DFT results

[r²SCAN+rVV10//rev-vdW-DF2] reaction Mo((CH3)3CN)2(NH2)* → Mo((CH3)3CNH)((CH3)3CN)(NH)* on Mo/N-terminated β-Mo2N(001) (remark: this method puts whole depositions too far uphill; the program warned about an electronic state): reaction energy (each species adsorbed separately) = 0.26 eV
[DFT-r2SCAN] Ru interstitial in amorphous SiBCN with an H content of 8%, charge -1, Fermi level at the gap centre, ⟨lowest-energy site⟩ averaged over the simulation cells (remark: not checked against measurements; the glass is a bond-switching model; the guest binds to a flaw of the glass in some cells; the glass settled further in some cells): solution energy (against bulk Ru) = 1.54 eV, solution energy (against a free Ru atom) = -4.73 eV
[r²SCAN-D4//ωB97X-D3(BJ)] gaseous SiH3(OEt), name: ethoxysilane (remark: not checked against measurements): vertical ionization energy = 10.03 eV, adiabatic ionization energy = 9.62 eV
[PW6B95-D3(BJ)//ωB97X-D3(BJ)] gas-phase addition of CH3OH to MoO2Br2 to form MoO(CH3O)(OH)Br2 (remark: not checked against measurements): activation enthalpy at 298 K (from separated reactants, singlet path) = 64.3 kJ/mol
[r²SCAN+rVV10] wurtzite GaN with Sc on 41.7% of the cation sites, (0001) film at -1% biaxial strain, one quasi-random Ga28Sc20N48 cell: mean Born effective charge of Ga (perpendicular to c) = 2.73 e, mean Born effective charge of Ga (along c) = 2.82 e, mean Born effective charge of Sc (perpendicular to c) = 3.05 e, mean Born effective charge of Sc (along c) = 3.24 e, mean Born effective charge of N (perpendicular to c) = -2.86 e, mean Born effective charge of N (along c) = -3.00 e
[DFT-PBEsol] amorphous Al2O3 surface carrying 7.2 × 10¹⁴ OH/cm², band of the antisymmetric deformation of CH3 bonded to Si (6 modes per cell) at the reacting site after the step O-H* + SiMe3(NMe2) → O-SiMe3* + HNMe2, in-plane cell area of 1.1 nm² (remark: such values missed their lab check in r2SCAN+rVV10; one small patch, and a learned potential made the glass; the product may have lower forms): harmonic wavenumber (intensity-weighted mean) = 1387 cm-1
[CCSD(T)//ωB97X-D3(BJ)] gas-phase dissociative electron attachment e⁻ + BMe(OMe)2 → B(OMe)2⁻ + CH3 (remark: not checked against measurements): thermochemical threshold energy at 0 K = 3.99 eV
[LC-ωPBE-D3(BJ)/SMD//B3LYP-D4] cleavage of the Si-N bond in Si(NHSiH3)2(OH)-NHSiH3 (a Si3N4 model cluster) by aqueous F⁻, explicit solvation by 3 further H2O, 1 mol dm⁻³ etchant, by an associative mechanism (remark: this method missed its lab check; ωB97M-V's Si-N barriers are far below those from measured etch rates): Gibbs energy barrier at 25 °C (largest rise from the reactants or any minimum reached first) = 74.4 kJ/mol, log10 of the Eyring rate per bond in s⁻¹ (25 °C, 1 mol/L of etchant) = -0.2
[LAK] interstitial N in a stack of orthorhombic Hf0.5Zr0.5O2 between TiN(111) electrodes with 5.6 more O per nm², 1.5 Å from the electrode's outer plane at interface 1, 6.3×10¹³ per cm² (remark: one site in one model; the defect moves or rebonds away from this site; not checked against measurements): formation energy at the electrode's Fermi level (against N2 molecules) = -2.91 eV
[rev-vdW-DF2] clean Cu(111), ordered monolayer of the alkyne C12H5F17 (R-C≡CH → RCC* + ½ H2, R = 1H,1H,2H,2H-perfluorodecyl), grafting density 3.64 molecules/nm², 2 per simulation cell (remark: this kind of calculation missed its lab check; such changes were mostly too negative): change in work function on coating = -0.11 eV
[r²SCAN+rVV10] W(110) at a terrace loading of 3.5 F/nm², etch step *WO2F + *F → WO2F2(g) (the W is an adatom, and takes F from the terrace), surface area of 1.13 nm² per cell (remark: other bonds change too; the saddle may be that of another motion): zero-point correction to the activation barrier = -0.01 eV
[r²SCAN+rVV10] hydroxylated wurtzite ZnO(0001), with 5.6 bridging OH per nm², surface Zn atom (bonded to 3 O, and to N of the adsorbate; 1.6 Å below the adsorbate-free surface's top heavy atom) beside intact adsorbed aniline, coverage 0.92 per nm² (remark: the slab has an unscreened polarization field; a bond of the surface opens): shortest bond length Zn-O = 1.91 Å, longest bond length Zn-O = 1.97 Å, bond length Zn-N (to the adsorbate) = 2.17 Å
[PBE0-D3(BJ)//ωB97X-D3(BJ)] dissociative electron attachment to gas-phase NbF2Cl2 yielding NbF2Cl⁻ + Cl (remark: not checked against measurements; a ground state's spin is unsure): thermochemical threshold energy at 0 K = 2.77 eV
[DFT-HSE06] diamond cubic silicon (#227), interstitial niobium, charge 0, spin 1/2, about C3v symmetry, nucleus: Si with 4 Si at 2.35 to 2.36 Å, 6.09 Å from the atom with the most spin, mean of 6 alike (remark: sensitive to the k-mesh; the isotropic part lacks core polarization): isotropic ²⁹Si hyperfine coupling a = -6.62 MHz, axial ²⁹Si hyperfine coupling b (A∥ = a + 2b) = -0.49 MHz
[G₀W₀@r²SCAN + r²SCAN+rVV10 relaxation energies] 2H-tungsten diselenide (#194), rhenium atom occupying a tungsten lattice site (remark: spin-orbit coupling matters here, and is left out; less sure for a partly filled d or f shell; a charge may not be stable; not converged with the cell's size; not checked against measurements): transition level above valence band (0/-1) = 1.49 eV
[PBEsol ΔSCF on r²SCAN+rVV10 geometries] TMS-functionalized α-cristobalite SiO2(101) with 2.4 O-TMS and 2.4 OH per nm², F atom (bonded to C of the surface) of reacted ClF3 (split into CH3Cl (with CH3 from the slab, with no bond to the surface), CH3F (with CH3 from the slab, with no bond to the surface) and 2 × F (on Si)), 0.61 nm⁻² coverage (remark: its lab check passed, but had no case like this; one of several forms of this termination; other products may be lower): core-level F 1s binding energy (from the vacuum level of the adsorbate-free surface, calibrated to one measured line) = 691.64 eV
[r²SCAN-D4/SMD//B3LYP-D4] Sn–N bond breaking by acid (H3O⁺) hydrolysis at an oxidized tin nitride surface in water (cluster model: Sn(OH)3-NHSn(OH)3), extra explicit H2O: 3, etchant: 1 mol/L, reaction type: hydrolysis (remark: this method missed its lab check; rough, as its top isn't a saddle; the metal has fewer neighbors than in many solids, so may react far more easily than its film; the metal may hold too few waters; ωB97M-V's barriers on metals are below measured ones; forms with a further bridge, which can be much lower, were left out): Gibbs energy barrier at 25 °C (largest rise from the reactants or any minimum reached first) = 55.0 kJ/mol, log10 of the Eyring rate per bond in s⁻¹ (25 °C, 1 mol/L of etchant) = 3.1
[r²SCAN+rVV10] one Pb atom on free-standing monolayer h-BN with a 21.8° tilt boundary of pentagons and heptagons, with B-B bonds, where it lands from below (remark: this method missed its lab check): height above the sheet's mid-plane = -2.71 Å
[ωB97M-V/SMD//B3LYP-D4] fourth transition state in the aqueous cleavage of the Si-N bond of SiF3-N(SiH3)2 (a cluster model of silicon nitride) by NH2OH (by its O), 3 further explicit waters, etchant at 1 mol/L, associative path; at this point: Si-N breaks: Si-N Wiberg bond order (bond to the leaving group) = 0.14, intrinsic atomic orbital charge on the central Si = 1.98 e, intrinsic atomic orbital charge on the leaving N = -1.15 e
[DFT (LDA)] B-doped wurtzite Al0.67Sc0.33N with B on 12.5% of cation sites, 0 GPa, Al26Sc16B6N48 quasirandom supercell, single configuration (remark: the same calculation in r2SCAN+rVV10 missed its lab check): optical permittivity perpendicular to c = 5.67, optical permittivity along c = 5.86
[r²SCAN+rVV10] borophosphosilicate glass with a 3:2:14 molar ratio of boron to phosphorus to silicon (model composition Si28B6P4O75), reaction Si-O + NH3 → Si-NH2 + H-O of one molecule with one Si-O bond, via the lowest-energy TS located among the bonds studied (remark: barely checked against measurements; the glass is a bond-switching model; probably about 0.2 eV too low, to judge by coupled cluster on molecules): activation barrier (from the molecule's lowest state beside the bond) = 0.64 eV
[PBEsol (partly with r²SCAN force constants) + T-matrix and Boltzmann transport] magnesium oxide (#225), bismuth atom occupying a magnesium lattice site, q = +1, without phonon-carrier scattering (remark: the same calculation in r2SCAN missed its lab check on dopants that give free carriers; the defect's scattering is probably a little low): threshold defect concentration (lowering the lattice thermal conductivity at 300 K by 10%) = 1.1e+19 cm⁻³, threshold defect concentration (lowering the lattice thermal conductivity at 300 K by 50%) = 1.7e+20 cm⁻³
[transition-state theory on optB88-vdW//r²SCAN+rVV10 (no better than guessing on published processes)] bare Ru(0001) vs. a-SiO2 (4.1 OH/nm²), initial uptake of MoCl5 after the inhibitor butylphosphonic acid (100 Pa; a full layer wherever it stays), precursor pressure at the surface 10 Pa (remark: r2SCAN+rVV10 missed its lab check on sticking probabilities; first steps on ideal surfaces, not a film's selectivity; one patch of a glass that a learned potential made; the limits are for a further step that takes 1 s or no time; the slab has a lower form; this approach missed its lab check on selectivity; uptake on SiO2 is rough): lower limit of log10 of the uptake rate on Ru(0001) over that on SiO2 (250 °C) = -29.0, upper limit of log10 of the uptake rate on Ru(0001) over that on SiO2 (250 °C) = 2.4
[DFT-r2SCAN] the N-terminated rock-salt TaN(111) / bcc Mo(110) junction, listed from the bottom up, matched at 5:6 surface cells, strained by up to 0.7%, each crystal's close-packed rows turned from the last one's by 19° (remark: an idealized interface): net Bader charge per area of the lower TaN = -6.1 e/nm², net Bader charge per area of the upper Mo = 6.1 e/nm²
[B2GP-PLYP-D3(BJ)//ωB97X-D3(BJ)] electron-impact ion-pair formation from gas-phase NHCl2 giving NCl2⁺ and H⁻ (remark: not checked against measurements): thermochemical threshold energy at 0 K = 12.78 eV
[HSE06 on r²SCAN geometries] low-density amorphous structure of InGaZnO4 at 4.75 grams per cubic centimetre, O atom (neighbours Ga at 1.83 Å (which has 4 O), Zn at 1.96 Å (4 O), In at 2.11 Å (3 O); 1.76 Å from the defect) at an O vacancy (charge +1; the missing O was bonded to 1 In, 1 Ga and 2 Zn; nearest metals Zn at 2.1 Å, Ga at 2.2 Å, In at 2.4 Å, Zn at 2.9 Å and Zn at 2.9 Å) (remark: a learned potential made the glass; this form is never the stable one in HSE06): net s spin on the atom (in its PAW sphere) = 0.009 electrons, net p spin on the atom (in its PAW sphere) = 0.057 electrons
[r²SCAN+rVV10//rev-vdW-DF2] *OSiO → *SiO + *O on the Al/Rh-terminated RhAl(110) facet (remark: not checked against measurements): reaction energy (each species adsorbed separately) = 0.42 eV
[a mean-field microkinetic model on optB88-vdW//rev-vdW-DF2 (worse than guessing on published processes)] thermal ALD of PtSi on Si-terminated PtSi(011) (axes b < a < c) from Pt(CH2CHCH2)2, then SiH4, then H2, doses: 10 Pa for 2 s then 100 Pa for 10 s then 100 Pa for 10 s, with 5 s purges (remark: this model missed its lab check; growth from the precursor alone may be false; the model has no sink for the precursor's carbon, so any that stays limits growth; saturation is unsure, as dense layers rebuild the surface; self-limited growth, with solid SiC favoured): net Pt growth per cycle (200 °C) = 1.9 atoms/nm², net Si growth per cycle (200 °C) = 1.9 atoms/nm²
[dielectric-dependent range-separated hybrid r²SCAN] palladium adatom on free-standing single-layer 1T-HfS2: most stable charge with Fermi level in mid gap = 0.00 e, highest stable charge = 2 e, lowest stable charge = 0.00 e
[r²SCAN ΔSCF on r²SCAN+rVV10 geometries] clean Rh(111), N atom (in C2H6N; bonded to 2 C, and to 2 Rh of the surface) of the adsorbed product of the step Hf(NMe2)4 → Hf(NMe2)3* + NMe2*, 1.01 nm⁻² coverage (remark: not checked against measurements; the product may have lower forms): core-level N 1s binding-energy shift (relative to N bonded to 2 C and Hf in gaseous Hf(NMe2)4, after adding the adsorbate-free surface's work function) = 0.60 eV, initial-state part of the N 1s shift (relative to N bonded to 2 C and Hf in gaseous Hf(NMe2)4, after adding the adsorbate-free surface's work function) = 3.51 eV, final-state (screening) part of the N 1s shift (relative to N bonded to 2 C and Hf in gaseous Hf(NMe2)4, after adding the adsorbate-free surface's work function) = -2.91 eV
[r²SCAN+rVV10] Sc-doped wurtzite AlN with Sc on 8.33% of cation sites, (0001) film, -1% biaxial strain, one Al44Sc4N48 SQS (remark: the same calculation in HSE06 missed its lab check): theoretical band gap (counting any defect levels) = 4.84 eV
[RPBE on r²SCAN geometries] silicon carbide (#186), Si PKA, 4H polytype, PKA on one of the inequivalent sites with 4 C nearest neighbors, 192-atom supercell at 0 K, recoil along [-0.2 -0.8 1 0.35], 54° from the direction to a bonded neighbor, impact parameter 0.7 Å with the Si atom 4.3 Å ahead, single trajectory at a PKA energy of 67.5 eV (remark: not checked against measurements): potential energy over the perfect crystal's (at the trajectory's highest frame) = 51.56 eV